Simulation summary

Calculations on cleavage on the (111) plane of ZnSe [F-43m] (cut with steps, periodic cell with sides 8.02 and 8.02 Å and included angle 60°) with HSE06 on r2SCAN geometries (remark: not checked against measurements; may depend on the slab's thickness) yield a work of cleavage into two relaxed surfaces with the energetically most favourable structure found at the r2SCAN level of 1.113 J/m².
With DD-r2SCAN, we obtain for a substitutional silicon impurity at the hafnium site complexed with hydrogen at an interstitial site in baddeleyite-type HfO2 (net magnetization 0 μB (q = +1), 1 μB (q = 0)) (remark: one charge is never the lowest (negative U); such values missed their lab check) a vertical defect-to-conduction-band transition energy, initial charge 0 of 4.73 eV.
Calculations on a substitutional aluminum impurity at the lanthanum site complexed with a substitutional fluorine impurity at the oxygen site in A-type La2O3 (charge 0, spin 1/2, on the O site with 6 La at a mean 2.73 Å, about C1 symmetry, nucleus: La with 7 O at 2.33 to 2.87 Å, 3.7 Å from the atom with the most spin) with r2SCAN on HSE06 geometries (remark: the cell is far too small for this state; the isotropic part lacks core polarization) yield an A_iso(¹³⁹La) of 36.6 MHz and a lanthanum-139 axial hyperfine parameter b (with A∥ = a + 2b) of 4.96 MHz.
With DFT-HSE06, we obtain for an O vacancy with added 2 H near the interface of HfO2/SiO2 on Si(001) (model 2) (0.0 Å into the silicon from its upper (001) interface with SiO2 (interface 1)) (remark: one site in one model; not checked against measurements) a total binding energy with respect to 2 isolated H atoms (positive = stable), with the charge state held at 0 of 4.74 eV, a binding energy w.r.t. 2 gas-phase H atoms (positive when bound), Fermi level at the valence band edge of Si of 4.74 eV, an E_b relative to 2 isolated H atoms (E_b > 0 if bound), E_F at midgap of Si of 4.74 eV and a binding energy relative to 2 free H atoms (positive if bound), Fermi level at the CBM of Si of 4.74 eV.
With ωB97X-D3(BJ), we obtain for the prereaction complex for the ligand exchange MoO2(CH3)Cl(g) + Al(CH3)3(g) → MoO2(CH3)2(g) + Al(CH3)2Cl(g) (2S+1 = 1) an Al–Cl distance (bond formed in the reaction) of 4.34 Å and an Al–Cl Mayer BO (bond made in the reaction) of 0.00.
Calculations on a Zr atom (in C9H17N2Zr; bonded to 2 N and 5 C, and to N of the surface) of the adsorbed product of the step ZrCp(NMe2)3 → Zr(C5H5)(NMe2)2* + NMe2* on clean (100) surface of TiN (surface coverage 0.86 nm⁻²) with r2SCAN ΔSCF on r2SCAN+rVV10 geometries (remark: not checked against measurements; the program warned about the relaxation's electronic state; the product may have lower forms; less sure for a transition metal in a compound) yield a core-level Zr 3d5/2 binding-energy shift (relative to Zr bonded to 3 N and 5 C in gaseous ZrCp(NMe2)3, after adding the adsorbate-free surface's work function) of -2.71 eV, an initial-state part of the Zr 3d5/2 shift (relative to Zr bonded to 3 N and 5 C in gaseous ZrCp(NMe2)3, after adding the adsorbate-free surface's work function) of 0.26 eV and a final-state (screening) part of the Zr 3d5/2 shift (relative to Zr bonded to 3 N and 5 C in gaseous ZrCp(NMe2)3, after adding the adsorbate-free surface's work function) of -2.97 eV.
Calculations on a C atom (in C12H29N3Ta; bonded to N and 3 C) of the adsorbed product of the step O-H* + Ta(NtBu)(NEt2)3 → O-Ta(NtBu)(NEt2)2* + HNEt2 on amorphous Ta2O5 with 4.7 OH groups/nm² (surface coverage 0.79 nm⁻²) with r2SCAN ΔSCF on r2SCAN+rVV10 geometries (remark: its lab check passed, but had no case like this; one small patch, and a learned potential made the glass; the surface is metastable, as it has a lower form; the product may have lower forms) yield a C 1s BE (vs. E_vac of the adsorbate-free surface, one-point calibration to experiment) of 289.85 eV.
Calculations on an O vacancy near the interface of Hf0.5Zr0.5O2/SiO2 on Si(001) (2.6 Å deep in a-SiO2 on the lower Si(001) face, interface 4, 2 Si neighbours) with DFT-HSE06 (remark: one site in one model; a metastable level; includes a wider rearrangement of the stack; not converged with the cell's size; this method missed its lab check; includes rebonding) yield a configuration-coordinate difference ΔQ between the +2 and +1 charge states of 17.1 amu^½ Å.
With harmonic transition-state theory on r2SCAN+rVV10//rev-vdW-DF2, we obtain for the splitting of surface-bound H2O into surface-bound OH and H on the rhodium (211) surface already carrying 1.7 ethylcyclopentadienyl ligands per square nanometer (in-plane cell area 1.78 nm²) (remark: the same calculation in rev-vdW-DF2 missed its lab check on clean surfaces' barriers; the slab's lower magnetic state isn't used) a log10 of the rate constant of the forward reaction in s⁻¹ at 200 °C of 6.9, a log10 of the rate constant of the forward reaction in s⁻¹ at 300 °C of 7.9, a log10 of the rate constant of the forward reaction in s⁻¹ at 400 °C of 8.6 and a log10 of the reverse reaction rate per site in s⁻¹ at unit coverages and 300 °C of 2.8.
Calculations on a Zn atom (with a share of the trapped electrons; neighbours O at 1.90, 1.93, 1.96 and 2.20 Å; nearest metal Zn at 2.92 Å; 2.23 Å from the defect) at an O vacancy (charge 0; the missing O was bonded to 2 In and 2 Zn; nearest metals Zn at 2.1 Å, Zn at 2.2 Å, In at 2.3 Å, In at 2.6 Å and Zn at 3.3 Å) in amorphous In-Zn oxide (In:Zn = 1:2) with DFT-r2SCAN (remark: not checked against measurements; a learned potential made the glass; with the core hole its sign may differ) yield a ΔE_B(Zn 1s, initial state) with respect to the pristine-film Zn average of 0.17 eV and an initial-state Zn 1s core-level binding energy shift relative to the same atom in the defect-free structure of 0.29 eV.
Calculations on the band of the C-H stretch of CH3 bonded to N (the lower in wavenumber of 2 such; 3 modes per cell) at the reacting site after the step Ti(NMe2)4 → Ti(NMe2)3* + NMe2* on pristine Ir(111) (in-plane cell area of 1.0 nm²) with DFT-PBEsol (remark: the product may have lower forms) yield an average bond length for the stretching mode of 1.119 Å.
Calculations on a substitutional hafnium impurity at the aluminum site complexed with a nitrogen vacancy in AlN (charge +1, spin 1/2, about Cs symmetry, nucleus: Hf with 4 N at 2.04 to 2.88 Å, part of the defect and with the most spin) with r2SCAN on HSE06 geometries (remark: hardly checked against measurements for such a metal; the orbital term is left out, and may be large; the isotropic part lacks core polarization) yield a ¹⁷⁷Hf isotropic hyperfine parameter a_iso of 47.2 MHz and a ¹⁷⁷Hf anisotropic hyperfine parameter b (A∥ = a + 2b) of 26.2 MHz.